Ni-Pt-Rh compound Ni5PtRh2 [I4/mmm] | DFT-PBEsol | volume 11.9 Å³ per atom
In3AlN3Sb [Pmm2] | DFT (LDA) (remark: without LO-TO splitting) | top optical phonon 573 cm⁻¹
gold aluminum silicide (AuAl6Si2) [P-62m] | DFT-r2SCAN (remark: doubtful) | density of states within about 0.2 eV of the Fermi level 0.325 states/eV per atom
Ti-Ni-Al compound TiNi2Al [P6_3/mmc] | DFT-PBEsol | volume 12.9 Å³ per atom
CuIn3P2S2 [P-4m2] | DFT-r2SCAN (remark: doubtful: the gap is so narrow that the bands may be inverted) | mean electron mass 0.07 electron masses
Ba2V2Se2OF2 [I4/mmm] | DFT-PBEsol (remark: not the ground state; doubtful: it relaxed to a cell whose proportions differ from the given one's by over 8%) | density of states within about 0.2 eV of the Fermi level 0.446 states/eV per atom | spin polarisation near the Fermi level 16.00 % | shear modulus (Hill average) 47.00 GPa | Young's modulus (Hill average) 118.0 GPa | elastic constant C11 164.3 GPa | elastic constant C12 54.84 GPa
KHBr2 [R-3m] | DFT-r2SCAN | static permittivity 8.1
SnGeS4 [P21] | PET-MAD-S 1.6 (machine-learned potential) | volume 27.4 Å³ per atom
strontium rhodium germanide (SrRhGe3) [I4mm], P = 7.5 GPa | DFT-r2SCAN | volume 18.7 Å³ per atom
vacancy-ordered double perovskite Cs2RuBr6 | OFR2 | energy of formation -1.28 eV per atom
Ag2InBS4 [I-4], under biaxial strain of +1% in the (001) plane | DFT-HSE06 | calculated band gap 2.17 eV
Sr2AuO2Br [R-3m] | DFT-HSE06 | calculated smallest direct gap 3.765 eV
Nb-W-Mo compound NbW4Mo [C2/m] | DFT-HSE06 | density of states within about 0.2 eV of the Fermi level 0.300 states/eV per atom | shear modulus (Hill average) 144.7 GPa | Young's modulus (Hill average) 373.9 GPa | Poisson's ratio (Hill average) 0.292 | longitudinal speed of sound in a polycrystal 5.552 km/s | transverse speed of sound in a polycrystal 3.008 km/s
Ti-W-Pd compound Ti3WPd2 [Cmmm], P = 1.5 GPa | DFT (LDA) | volume 14.8 Å³ per atom
NaMgAs [F-43m], on the lattice of NaMgSb | M08-HX | calculated smallest direct gap 2.882 eV
MoTaSe4 [P-6m2] | BEEF-vdW | bulk modulus 28 GPa
elpasolite CLYB | DFT-HSE06 | calculated smallest direct gap 5.372 eV [lab value: band gap 5.7 eV]
PbSnSSe [P2/m], under biaxial strain of +1.6% in the (010) plane | DFT-r2SCAN | lowest optical phonon at the zone centre (negative if imaginary) -100.1 cm⁻¹
Nb3Al5 [Cmmm] | DFT-PBEsol | density of states within about 0.2 eV of the Fermi level 0.472 states/eV per atom | shear modulus (Hill average) 78.49 GPa | Young's modulus (Hill average) 198.9 GPa | Poisson's ratio (Hill average) 0.267 | longitudinal speed of sound in a polycrystal 6.803 km/s | transverse speed of sound in a polycrystal 3.834 km/s
RbMgN3O6 [R3] | DFT-PBEsol | volume 12.6 Å³ per atom
lithium zinc gallium selenide (LiZn2GaSe4) [I-42m] | DFT-HSE06 | calculated band gap 2.70 eV
ordered Ba0.5Sr0.5CaOS [P3m1] | DFT-r2SCAN | energy of formation -2.60 eV per atom
W-Mo-Ru-Cu compound WMoRu5Cu [Amm2] | DFT-HSE06 (remark: doubtful: it includes the strain energy of another functional's geometry) | energy of formation 0.01 eV per atom
Zr-Ti-Cu compound ZrTiCu [P4/nmm] | DFT-HSE06 | volume 17.3 Å³ per atom
NaAgHgGeSSe3 [P1], under biaxial strain of -2% in the (010) plane | PET-OMat-S (machine-learned potential) | volume 27.1 Å³ per atom
Lu2BiSbO6 [R3], +1% biaxial strain in the (0001) plane, other dimensions held | SCAN0 | calculated band gap 5.03 eV
Ti-Cu-Al compound TiCuAl [P6_3/mmc] | DFT-r2SCAN | calculated band gap 0.00 eV
Sr6SbAs2Br3 [C2/m] | DFT-r2SCAN | energy of formation -1.85 eV per atom
calcium aluminum titanium oxide (CaAl2TiO6) [R-3] | DFT-PBEsol | bulk modulus 128 GPa
Rh3CuAl2 [P4/mmm] | optB86b-vdW | volume 13.2 Å³ per atom
RaP2O6 [P-31m], in the unit cell of RaAs2O6 | DFT-PBEsol | static permittivity 16.5
La-Y-Cd compound LaY4Cd [P4/mmm] | optB86b-vdW | density of states within about 0.2 eV of the Fermi level 1.460 states/eV per atom